Computed values

We ran DFT-HSE06 on oxygen vacancy near the GeO2/Ge(001) interface (5.1 Å into the amorphous GeO2 from interface 2, total charge 0, reaction: Ge-Ge + a free H atom → Ge• + H-Ge, or a bridge of H) (remark: one path at one site in one model; the start is hardly a minimum; not checked against measurements) and found that its reactant-state energy relative to the neutral site and a H atom in vacuum is 0.03 eV.